Task: estimate the r2SCAN+rVV10 result for the reaction O-H* + AlMe3 → O-AlMe2* + CH4 (AlMe3 = trimethylaluminium) at a full inhibitor layer of (dimethylamino)trimethylsilane (bound by SiMe3(NMe2) + H* → SiC3H9* + C2H7N; 2.8 per nm²), less one molecule per cell, on a-SiO$_2$ with a surface OH coverage of 4.1 per nm² (1.45 nm² of surface per supercell) (remark: one patch of a glass that a learned potential made; the slab has a lower form).
Answer: Bader charge of the reacting H atom at the transition state 0.56 e, Bader charge of the reacting Al atom at the transition state 2.42 e and Bader charge of the reacting C atom at the transition state -0.67 e